DFT results

Formula	Symmetry	Case	Functional	Remark	Result
zinc-blende gallium antimonide	#216	[001]–[110] shear strain: +2.4%	rev-vdW-DF2	-	softest optical mode frequency at q = 0 (negative if unstable) 210.7 cm^-1
In3Ga3AlSb7	#160	-	PBEsol	without LO-TO splitting	top zone-centre optical mode 311 cm^-1
In3GaTeS3	#6	biaxial ε∥ = +1.5%, (001) plane	PBEsol	-	softest optical mode frequency at q = 0 (negative if unstable) 39.32 cm^-1
SnCdSeTe	P4mm	-	r²SCAN	without LO-TO splitting	top zone-centre optical mode 140 cm^-1